DFT results

## Bi₃Te₄ (space group R3̄m)
r2SCAN+rVV10 results
L*: 89
CIE 1976 a* coordinate: -2
b*: -2
chroma C*: 3

## Sn₅GeSe₆ (space group C2/m)
r2SCAN+rVV10 results
L*: 85
CIE 1976 a* coordinate: -3
b*: -2
chroma C*: 3

## Ni₂TiSn (space group Fm3̄m)
r²SCAN results
L*: 73
CIE 1976 a* coordinate: 3
b*: -7
chroma C*: 8

## Ag₃Zn₂Ga₃ (space group P1̄)
r²SCAN results
L*: 89
CIE 1976 a* coordinate: 0.00
b*: 2
chroma C*: 2

## Sc₃P₂Te (space group P3̄m1)
r²SCAN results
L*: 65
CIE 1976 a* coordinate: -1
b*: -6
chroma C*: 6

## Y₂ScZr₃N₆ (space group C2/m)
r²SCAN results
L*: 76
CIE 1976 a* coordinate: 24
b*: 70
chroma C*: 75

## Nb3Ru3Ir2 (space group Pmmm)
r²SCAN results
L*: 81
CIE 1976 a* coordinate: 1
b*: -3
chroma C*: 3

## Y3Mg2Pd3 (space group P63/mcm)
r²SCAN results
L*: 81
CIE 1976 a* coordinate: -2
b*: 15
chroma C*: 15

## ZrTi₂O (space group Cmmm)
r²SCAN results
L*: 80
CIE 1976 a* coordinate: 0.00
b*: 2
chroma C*: 3

## Mg₂NiCu (space group P4/mmm)
r²SCAN results
L*: 83
CIE 1976 a* coordinate: 2
b*: -4
chroma C*: 4

## CaPt₄B (space group P6/mmm)
r²SCAN results
L*: 80
CIE 1976 a* coordinate: 1
b*: 6
chroma C*: 6

## Ni4Cu3Zn2 (space group C2/m)
r²SCAN results
L*: 80
CIE 1976 a* coordinate: 2
b*: 3
chroma C*: 4

## TaFe₄Pd (space group F4̄3m)
r²SCAN results
L*: 82
CIE 1976 a* coordinate: -3
b*: 6
chroma C*: 7

## Y₄RuAl₁₂ (space group Im3̄m)
r²SCAN results
L*: 79
CIE 1976 a* coordinate: -2
b*: 0.00
chroma C*: 2

## CaRh2In (space group Fm-3m)
r²SCAN results
L*: 78
CIE 1976 a* coordinate: -3
b*: 4
chroma C*: 5

## Ca₈Pt₂Ga (space group C2/m)
r²SCAN results
L*: 81
CIE 1976 a* coordinate: 0.00
b*: 6
chroma C*: 6